Computed values

Mo3Fe3Al2 (space group R-3m) | PBEsol | formation energy: -0.1 eV per atom
Sc2Fe4O9 (space group P2_1/c) | PBE+U | formation energy: -2.3 eV per atom
La3Ni2 (space group R-3) | PET-OMat-S (machine-learned potential) | formation energy: -0.3 eV per atom
HfZrSe4 (space group P-4m2) | r²SCAN | formation energy: -1.2 eV per atom
In3GaTe4 (space group P3m1) | PBE+D3(BJ) | formation energy: -0.3 eV per atom
ReTe2 (space group Pa-3) | TPSS (remark: doubtful: it includes the strain energy of another functional's geometry) | formation energy: 0.3 eV per atom
epsilon-FeSi (space group P2_13) | vdW-DF | formation energy: -0.3 eV per atom; vs measured: formation enthalpy = -19.2 kcal/mol (FeSi type)
Li2AuSn (space group F-43m) | LDA | formation energy: -0.6 eV per atom